Sc5In4Ge [P4/mmm] | PET-OMAD-S (machine-learned potential) | shear modulus (Hill average) 37.74 GPa | Young's modulus (Hill average) 96.27 GPa | elastic constant C11 115.3 GPa | elastic constant C12 40.64 GPa | elastic constant C13 54.62 GPa | elastic constant C33 114.3 GPa
PtTiZr2Se8 [P2/m], at 1 gigapascals | r²SCAN+D3(BJ) | density of states within about 0.4 eV of the Fermi level 0.172 states/eV per atom
Ni6TiP [P4/mmm] | PBEsol | density of states within about 0.2 eV of the Fermi level 0.535 states/eV per atom
CaSb [P63/mmc], +4.5% biaxial strain in (0001), no Poisson relaxation | TPSSh | mean in-plane stress, positive in tension 3.464 GPa